formula	symmetry	system	functional	remark	result
5-atom tantalum cluster on the bare (0001) face of β-Si3N4	-	most stable cluster geometry obtained, surface reaction not included	r²SCAN+rVV10	this method missed its lab check; rests on an intact structure that is metastable against reacting with the surface; the surface is metastable, as it has a lower form; the flat form isn't level	excess energy per atom relative to the bulk metal 0.79 eV; mean adsorption energy per atom relative to free atoms (positive = exothermic) 7.51 eV; reaction energy for dissociation into adsorbed fragments of 3 and 2 atoms -0.74 eV
monoclinic ZrO2	P21/c	Nb on Zr's site next to Si on Zr's site, charge -1, spin 1, about C1 symmetry, nucleus: O with 1 Si at 1.69 Å, 1 Zr at 2.16 Å and 1 Nb at 2.26 Å, 2.26 Å from the atom with the most spin	r²SCAN on HSE06 geometries	-	quadrupolar coupling constant χ of oxygen-17 -3.87 MHz; net unpaired spin inside the atomic Voronoi polyhedron 0.059 electrons
amorphous InZnO_x (In/Zn = 1/2)	-	O atom (neighbours Zn at 1.99 Å (which has 4 O), In at 2.09 Å (6 O), In at 2.11 Å (5 O), In at 2.43 Å (6 O)), pristine structure from quench run 7, 1 eV line broadening, absolute energy scale set by the measured peak of ZnO	r²SCAN with a full core hole	such values missed their lab check; a learned potential made the glass	onset energy of the oxygen K-edge NEXAFS spectrum at the 0.25 Mb level 531.45 eV; intensity-weighted mean energy of the O K-edge absorption (528–548 eV) 538.55 eV; energy of the 1st of 4 peaks in the oxygen K-edge X-ray absorption spectrum 532.6 eV; energy of the 2nd of 4 peaks in the O K-edge XANES 534.4 eV; O K-edge absorption peak energy (3rd of 4 peaks) 538.0 eV; O K-edge XAS peak position (4th of 4 peaks) 545.3 eV
gaseous AuCl(PMe3)	-	name: chloro(trimethylphosphine)gold	binary-encounter-Bethe (BEB) theory on G0W0 levels//ωB97X-D3(BJ)	not checked against measurements	total electron ionization (EI) cross-section maximum 23.7 Å²; energy of the electron-impact ionisation cross-section maximum 70 eV